First-principles data

| crystal | symmetry | system | method | remark | result |
|---|---|---|---|---|---|
| amorphous Ni₅₅W₄₅ with one W atom replaced by Zr | - | unweighted average over sites | RPBE on r2SCAN geometries | not checked against measurements; a learned potential made the glass; only 1 site gave a value; sites were chosen for an easy hop of the host's atom | binding energy to a neighbouring W vacancy (positive if they attract) 0.37 eV |
| CH3CH2I adsorbed on Ru(0001) precovered with 1.3 cod per nm² | - | 1.59 nm² cell, cod: 1,5-cyclooctadiene | RPBE//rev-vdW-DF2 | the same calculation in rev-vdW-DF2 missed its lab check on clean surfaces; the clean surface's cell may differ in width | change in adsorption energy from the clean surface (positive if weaker) 0.27 eV |
| monoclinic HfO2 | P21/c | La on Hf's site next to interstitial H, in its lowest form at each charge | r2SCAN | the supercell may bias an open shell's anisotropy; not checked against measurements | slope of the formation energy with tensile biaxial strain in the (001) plane (charge +1, Fermi level at the valence band top) -252 meV/%; slope of the formation energy with tensile strain under uniaxial stress along [100] (charge +1, Fermi level at the valence band top) -20 meV/% |
| alpha-quartz GeO2 | P3121 | interstitial As | HSE06 | a lower state may be missing; a charge may not be stable; an unsure finite-size correction; the carriers may be the host's own; the host's gap may be too narrow; this method missed its lab check | transition level above valence band (+5/+3) 0.22 eV |
| C | Fd-3m | Be on C's site next to S on C's site, in its lowest form at each charge | r2SCAN | - | relaxation volume (charge -1, Fermi level at the valence band top) 11.5 Å³; relaxation volume (charge -1, Fermi level at the conduction band bottom) 10.7 Å³; slope of the formation energy with tensile biaxial strain in the (001) plane (charge -1, Fermi level at the valence band top, minimum over orientations) -616 meV/%; slope of the formation energy with tensile biaxial strain in the (001) plane (charge -1, Fermi level at the valence band top, maximum over orientations) -559 meV/%; slope of the formation energy with tensile strain under uniaxial stress along [110] (charge -1, Fermi level at the valence band top, minimum over orientations) -313 meV/%; slope of the formation energy with tensile strain under uniaxial stress along [110] (charge -1, Fermi level at the valence band top, maximum over orientations) -238 meV/% |
| β-Si₃N₄(0001) with 6.0 NH₂ and 6.0 NH per nm² and a NH₂-for-F exchange density of 6.0 nm⁻² | - | one impact of a neutral 25 eV Ar atom, incidence: normal, impact parameters: 0.14 Å (H, 0.7 Å above origin) and 0.53 Å (N, 0.2 Å below origin), slab temperature: 0 K, depth origin: topmost host atom, positive downward | r2SCAN molecular dynamics | the total energy wasn't well conserved; one trajectory, not a mean | gain in potential energy (at 226.1 fs) 6.33 eV; gain in potential energy (at 266.8 fs) 4.75 eV |
| Ta₂AlC | P6₃/mmc, #194 | F diffusing interstitially | PBEsol on rescaled r2SCAN geometries | not checked against measurements | migration barrier for diffusion in three dimensions (without zero-point energy) 8.09 eV; migration barrier for diffusion in three dimensions (with zero-point energy from r2SCAN) 8.12 eV |
| β-gallium oxide | - | Mn atom occupying a Ga lattice site (Mn_Ga), charge -1, spin 5/2, on the Ga site with 6 O at a mean 2.00 Å, about Cs symmetry, nucleus: Ga with 6 O at 1.89 to 2.10 Å, 3.05 Å from the atom with the most spin, mean of 2 alike | HSE06 | the isotropic part lacks core polarization | principal ⁶⁹Ga hyperfine value (smallest in size) 5.64 MHz; principal ⁶⁹Ga hyperfine value (middle in size) 5.90 MHz; principal ⁶⁹Ga hyperfine value (largest in size) 7.57 MHz |
| indium zinc oxide (amorphous, 2 In per 1 Zn) | - | O atom (bonded to 2 In and 1 Zn; 2.69 Å from the defect) at an O vacancy holding two H (charge 0; as two H on metals; the missing O was bonded to 1 In and 2 Zn; nearest metals Zn at 2.0 Å, In at 2.1 Å, Zn at 2.3 Å, In at 3.4 Å and In at 3.4 Å) | LAK on r2SCAN geometries | such values missed their lab check; a learned potential made the glass | quadrupole coupling C_Q of ¹⁷O 4.98 MHz |
| diamond cubic Si | Fd-3m | N on Si's site next to interstitial O, net spin 1 μB at charge 0 and 0 μB at charge -1 | DD-r2SCAN | - | transition level above valence band (0/-1) 0.97 eV; transition level below conduction band (0/-1) 0.18 eV |
| zinc-blende indium arsenide | - | Al interstitial (Alᵢ), charge state +3 | PBEsol | - | distance from Al to As (the 4 nearest As) 2.56 Å; distance from Al to In (the 6 nearest In) 3.23 Å |
| rhombohedral YOF | R-3m | Re on Y's site | DD-RSH-CAM | spin-orbit coupling matters here, and is left out; less sure for a partly filled d or f shell; the carriers may be the host's own; a charge may not be stable; the host's gap may be too wide | transition level above valence band (+4/+3) 1.92 eV; transition level below conduction band (+4/+3) 6.60 eV; transition level above valence band (-3/-4) 7.71 eV; transition level below conduction band (-3/-4) 0.81 eV |